DFT results

According to LDA on r2SCAN geometries, the coherent (111) twin boundary in InP (space group F-43m, cubic) (rotational twin, 3% compressive strain normal to the plane, including the work against the corresponding constant stress) has an electron potential-energy step across the fault, towards the cation face of 0.010 eV. At the HSE06 on r2SCAN geometries level, the extrinsic (extra-plane) stacking fault on (0001) in CdS (space group P63mc, hexagonal) shows an electron potential-energy step across the fault, towards the cation face of -0.123 eV. At the LDA on r2SCAN geometries level, the 3-layer microtwin on (111) in BAs (space group F-43m, cubic) (for the two interfaces together) shows an electron potential-energy step across the fault, towards the cation face of -0.056 eV. At the LDA on r2SCAN geometries level, the (0001) intrinsic stacking fault with ...ABABCACA... stacking in BeO (space group P63mc, hexagonal) (ε_zz = −3% (z ∥ plane normal), enthalpy at the corresponding fixed σ_zz) shows an electron potential-energy step across the fault, towards the cation face of -0.373 eV.